Calculated properties

1. C-doped GaSb (F-43m, 6.25% of Ga sites substituted, 1.1×10²¹ cm⁻³), periodic doping, neutral charge state, lattice vectors held at pristine r2SCAN+rVV10 values, SOC off: LAK on r2SCAN geometries (remark: not checked against measurements; its carriers are neither clearly free nor bound; the conduction band edge is ill-defined) energy shift upon doping of the lowest majority-spin level of the split conduction band minimum -0.988 eV, majority-spin spectral weight of the lowest CBM sublevel 51 %, 2nd-lowest majority-spin CBM sublevel shift (doped minus undoped) 0.505 eV, spectral weight of level 2 (second-lowest in energy) of the split conduction band edge, majority spin 31 %, majority-spin shift of the third-lowest conduction-band-edge sublevel upon doping 0.909 eV, share of spectral weight in the third-lowest sublevel of the split CBM, majority spin 14 %